Simulation summary

We ran MS-PBEl on Sc2C in P-3m1 and found that its calculated band gap is 0.00 eV.